Computed values

- pristine (101) facet of anatase TiO2, surface Ti atom (bonded to 5 O, and to O of the adsorbate; 0.7 Å below the adsorbate-free surface's top heavy atom) beside intact adsorbed EtOH, adsorbed at a surface density of 0.86 × 10¹⁴ per cm²: r2SCAN ΔSCF on r2SCAN+rVV10 geometries (remark: less sure for a transition metal in a compound) titanium 2p3/2 core-electron binding energy shift (ΔCEBE) from the same level in the substrate 0.05 eV, initial-state component of the Ti 2p3/2 binding energy shift with respect to the substrate line -0.14 eV, relaxation contribution to the Ti 2p3/2 chemical shift with respect to the substrate peak 0.19 eV